Computed values

Task: estimate the SevenNet-0 (machine-learned potential) result for V2Rh (I4/mmm).
Answer: lowest optical phonon at the zone centre (negative if imaginary) 133.4 cm⁻¹